First-principles data

Q: What does DFT (r2SCAN) give for PtNaB (P6̄m2)?
A: The lowest principal plasma energy is 3.28 eV, the fraction of incident solar radiation absorbed by a flat surface is 35 %, the quasi-static Q_LSPR (−ε_1/ε_2) at 633 nm is 4.10, the reflectance R at λ = 633 nm is 62 %, the daylight transmittance at a film thickness of 10 nm is 64 % and the polarization contrast in reflectance at 633 nm is 85 points.

Task: estimate the DFT (r2SCAN) result for GaNb₂TaB₄ (P6̄m2).
Answer: magnetic moment 0.00 μB per atom

Task: estimate the hybrid DFT (HSE06) result for MgSr₂H₆ (P3̄m1).
Answer: calculated bandgap 3.73 eV

Task: estimate the phonons alone in r2SCAN, at 300 K result for RuNaAs (P4/nmm).
Answer: electron MFP at room temperature from r²SCAN 14.7 nm

Q: What does DFT (PBEsol) give for AlCa₂Li (P4/mmm)?
A: The density is 1.73 g/cc and the density of states at the Fermi level is 0.76 per eV per atom.

Q: What does DFT (PBEsol) give for CsRbAu (Cmcm)?
A: The magnetic moment is 0.00 μB per atom.

Task: estimate the r2SCAN+rVV10 result for La2Ge2Br (R-3m).
Answer: magnetic moment 0.00 μB per atom

Q: What does DFT (r2SCAN) give for Ni₃BiS₂ (I4/mmm)?
A: The E_form is -0.20 eV atom⁻¹.